Calculated properties

| Formula | Space group | Case | Method | Remark | Result |
|---|---|---|---|---|---|
| alpha-Al2O3 | R-3c | interstitial Pt, net spin 1 μB at charge -1 and 0 μB at charge -2, in a metastable form at charge -1 | HISS | one charge is never the lowest (negative U); such values missed their lab check | relaxation energy (charge -1, from the geometry of charge -2) 1.93 eV; relaxation energy (charge -2, from the geometry of charge -1) 2.63 eV |
| bare W(110) | - | one impact of a neutral 75 eV Ar atom, incident along the normal, on a line that passes 0.87 Å from W at the top and 0.84 Å from W 2.1 Å below the top, slab at 0 K, depths below the host's highest atom, negative above it | r²SCAN molecular dynamics | one trajectory, not a mean | depth of the projectile (at 0.7 fs) -4.17 Å; depth of the projectile (at 4.1 fs) -3.52 Å; depth of the projectile (at 7.5 fs) -2.87 Å; depth of the projectile (at 10.9 fs) -2.22 Å; depth of the projectile (at 14.4 fs) -1.57 Å; depth of the projectile (at 18.4 fs) -0.95 Å |